B2GP-PLYP-D3(BJ)//ωB97X-D3(BJ) predicts that the gas-phase ion-pair formation e⁻ + ZnEt(OH) → ZnEt⁺ + OH⁻ + e⁻ (remark: not checked against measurements) has a thermochemical threshold energy at 0 K of 9.50 eV.
CCSD(T)//ωB97X-D3(BJ) gives the gas-phase dissociative electron attachment e⁻ + Si(CF3)Cl2 → SiCl2 + CF3⁻ (remark: not checked against measurements) a thermochemical threshold energy at 0 K of -0.07 eV.